Simulation summary

compound & space group & case & method & result \\
\hline
WPt3 & P-3m1, #164 & (0001) facet, slab: large & r2SCAN & adsorption energy E_ads of H at the r2SCAN level -0.54 eV; r²SCAN adsorption energy of OH 1.12 eV; E_ads(H) − E_ads(OH) (r²SCAN) -1.66 eV \\
Zn24Se6S17 & I-4m2, #119 & - & r2SCAN & enthalpy of formation -0.90 eV/atom \\
Y17Zr2N21 & P4/mmm, #123 & - & r2SCAN & ⟨γ⟩_Wulff 0.56 J/m^2; largest {hkl} Wulff area fraction 65 %; equilibrium morphology flatness 3.8; Wulff shape elongation 1; sphericity of the Wulff shape 0.66; formation energy E_f of 5 nm NPs -1.737 eV/atom \\
cobalt diantimonide & P21/c, #14 & - & r2SCAN & cell volume per atom 20.1 A^3/atom \\
ordered Ba0.2Ca0.8Te & R-3m, #166 & - & r2SCAN+rVV10 & mass density 4.56 g/cm3; energy relative to competing phases 19 meV/atom; cohesive energy 4.31 eV/atom \\
Ca2FeCrO5 & Pmc21, #26 & - & r2SCAN+U & maximum atomic magnetic moment μ_max 3.69 μ_B; spontaneous magnetization 0.00 T; FM stabilisation energy against the most favourable competing order -116.8 meV per magnetic atom \\
MgBe4Se2S3 & P3m1, #156 & - & a search for surface states (r2SCAN+rVV10) & calculated extent of unoccupied surface states into the band gap 0.30 eV; calculated extent of occupied surface states into the band gap 0.00 eV; calculated combined extension of occupied and unoccupied surface states into the gap 0.30 eV \\
Hg8Cd7PtO16 & P21/c, #14 & (021) facet & r2SCAN & E_surf 0.43 J/m^2 \\
K3SbO4 & P2/c & - & r2SCAN+rVV10 & net spin moment 0.00 Bohr magnetons per atom \\
Fe4CoAl & P4/mmm, #123 & - & r2SCAN & enthalpy of formation -0.13 eV/atom \\
NiBe3 & Pm-3m, #221 & - & r2SCAN & mass density 4.24 g/cm3; energy relative to competing phases 39 meV/atom; cohesive energy 4.27 eV/atom; electronic DOS g(EF) 0.30 per eV per atom \\
AgMnSn6O16 & Pmmm, #47 & - & r2SCAN & shear modulus G 84 GPa; Young modulus 222 GPa \\
BaSr5O6 & C2/m, #12 & - & r2SCAN & shear modulus G 54 GPa; Young modulus 135 GPa \\
ordered Hg0.8Cd0.2Te & I-4, #82 & - & r2SCAN+rVV10 & cell volume per atom 34.7 A^3/atom \\
Ag2PtS3 & C2/m & - & r2SCAN+rVV10 & shear modulus G 16 GPa; Young modulus 44 GPa \\
PbMgCl6 & P-31c, #163 & - & r2SCAN & shear modulus G 6 GPa; Young modulus 16 GPa \\